Computed values

1. ordered Mg$_{0.625}$Hg$_{0.375}$S [#156]: r2SCAN density 4.249 g/cm³, mean distance to the nearest neighbour 2.480 Å, lattice constant a 4.090 Å, lattice constant c 26.43 Å, mean distance from the Mg site to its 4 nearest neighbours 2.467 Å
2. ordered Ti$_3$ZnAl$_{0.5}$In$_{1.5}$ [#107]: r2SCAN density 6.349 g/cm³, mean distance to the nearest neighbour 2.824 Å, lattice constant a 4.115 Å, lattice constant c 24.39 Å, mean distance from Al to its 12 nearest neighbours 2.907 Å, mean distance from In to its 12 nearest neighbours 2.960 Å
3. PtTeSe [#31]: r2SCAN density 9.488 g/cm³, mean distance to the nearest neighbour 2.619 Å, lattice constant a 4.022 Å, lattice constant b 5.555 Å, lattice constant c 6.293 Å, mean distance from the Pt site to its 6 nearest neighbours 2.640 Å
4. CdTe [#194]: r2SCAN density 7.000 g/cm³, mean distance to the nearest neighbour 3.053 Å, lattice constant a 4.309 Å, lattice constant c 7.082 Å, mean distance from the Cd site to its 6 nearest neighbours 3.053 Å [expt.: CdTe (F-43m): density 5.8 g/cm³ (approximate, rounded value)]
5. Ti2Nb5 [R-3m]: r2SCAN density 7.501 g/cm³, mean distance to the nearest neighbour 2.823 Å, lattice constant a 4.605 Å, lattice constant c 20.26 Å, mean distance from the Ti site to its 8 nearest neighbours 2.836 Å
6. ordered HfS$_{0.75}$Se$_{0.75}$Te$_{0.5}$ [#156]: rVV10 density 6.875 g/cm³, mean distance to the nearest neighbour 2.672 Å, lattice constant a 3.793 Å, lattice constant c 25.24 Å, mean distance from the Hf site to its 6 nearest neighbours 2.709 Å
7. LiBrF$_2$ [#166]: HSE06 density 3.378 g/cm³, mean distance to the nearest neighbour 2.041 Å, lattice constant a 3.493 Å, lattice constant c 17.42 Å, mean distance from the Li site to its 6 nearest neighbours 2.217 Å
8. Ba$_2$ZrSnO$_6$ [#148]: PBEsol density 6.753 g/cm³, mean distance to the nearest neighbour 2.237 Å, lattice constant a 5.866 Å, lattice constant c 14.37 Å, mean distance from Sn to its 6 nearest neighbours 2.068 Å, mean distance from Zr to its 6 nearest neighbours 2.080 Å
9. K$_2$NiCl$_4$ [#123]: r2SCAN density 2.331 g/cm³, mean distance to the nearest neighbour 2.484 Å, lattice constant a 6.951 Å, lattice constant c 4.108 Å, mean distance from the Ni site to its 4 nearest neighbours 2.192 Å
10. CsRbLi4Br6 [C2/m]: r2SCAN density 3.520 g/cm³, mean distance to the nearest neighbour 2.734 Å, lattice constant a 7.251 Å, lattice constant b 13.34 Å, lattice constant c 7.248 Å, β of the conventional cell 102.5 °
11. Ta$_3$VSn$_4$ [#38]: r2SCAN density 10.23 g/cm³, mean distance to the nearest neighbour 2.811 Å, lattice constant a 4.797 Å, lattice constant b 4.799 Å, lattice constant c 15.07 Å, mean distance from V to its 13 nearest neighbours 3.014 Å
12. MgZn2Te3 [Imm2]: r2SCAN density 4.918 g/cm³, mean distance to the nearest neighbour 2.671 Å, lattice constant a 4.393 Å, lattice constant b 13.22 Å, lattice constant c 6.252 Å, mean distance from the Te site to its 4 nearest neighbours 2.700 Å
13. TaNb$_2$Au$_6$Al$_3$ [#65]: r2SCAN density 13.54 g/cm³, mean distance to the nearest neighbour 2.765 Å, lattice constant a 4.239 Å, lattice constant b 12.70 Å, lattice constant c 7.426 Å, mean distance from the Al site to its 12 nearest neighbours 2.814 Å
14. NaLiH6PtO6 [P3]: HSE06+D3 density 4.505 g/cm³, mean distance to the nearest neighbour 1.207 Å, lattice constant a 5.549 Å, lattice constant c 4.520 Å, mean distance from Li to its 6 nearest neighbours 2.195 Å, mean distance from Na to its 6 nearest neighbours 2.294 Å
15. Mg$_2$CdSc$_6$Hg$_3$ [#65]: r2SCAN density 6.533 g/cm³, mean distance to the nearest neighbour 3.028 Å, lattice constant a 5.039 Å, lattice constant b 15.14 Å, lattice constant c 6.880 Å, mean distance from the Hg site to its 8 nearest neighbours 3.031 Å
16. Ca$_3$GaO [#221], -0.8% (001) biaxial strain: r2SCAN (remark: doubtful: the k-mesh, or the interpolation on it, may be too coarse) density 3.174 g/cm³, mean distance to the nearest neighbour 2.571 Å, longest distance from Ga to its first shell of neighbours 3.373 Å, strain normal to the (001) plane 0.654 %